Simulation summary

- PdCu2Ga2 in C2/m: r²SCAN reflectivity for light of wavelength 450 nm 53 %, reflectivity for light of wavelength 550 nm 62 %, reflectivity for light of wavelength 633 nm 66 %, reflectivity for light of wavelength 650 nm 66 %